Formula & Symmetry & System & Method & Result & expt. \\
\hline
InSe & - & two-dimensional structure, +1% uniaxial strain along the shortest lattice vector & DFT (PBE) & electron effective mass 0.38 m_e & - \\
alpha-Ta & - & - & AM05 & elastic constant C44 81.22 GPa; Poisson's ratio (Hill average) 0.343; longitudinal speed of sound in a polycrystal 4.277 km/s; transverse speed of sound in a polycrystal 2.090 km/s; elastic Debye temperature 268.4 K & C44 82.6 GPa (single crystal), Poisson's ratio 0.35 (bcc, soft annealed), longitudinal speed of sound 4.1 km/s (polycrystal, 293 K), transverse speed of sound 2 km/s (293 K), Debye temperature 240 K (low-temperature value) \\
orthorhombic CdVCrO4 & Cmcm, #63 & - & PBE+U & largest spin moment on one atom 3.720 μB & - \\
hexagonal ordered GaSe0.5S0.5 & P6_3mc, #186 & +2% [1-100] uniaxial strain, lateral dimensions fixed & PBE+D3(BJ) & hole mass (harmonic mean over directions) 0.310 m_e; energy relative to the unstrained cell 2.520 meV/atom; uniaxial stress, positive in tension 1.922 GPa & - \\
trigonal CaZnO2 & P3m1, #156 & - & DFT (PBE) & calculated band gap 1.44 eV & - \\
Mg2Zn3O5 & R-3m & -1% uniaxial strain along [11-20] & PET-OMAD-S (machine-learned potential) & volume 9.5 Å³/atom & - \\
orthorhombic CoFePt2Ni4 & Pmmm, #47 & - & DFT (PBE) & calculated band gap 0.00 eV & - \\
Ga8SeS7 & P3m1 & at 0.5 GPa & HSE06@PBE & calculated band gap 2.10 eV & - \\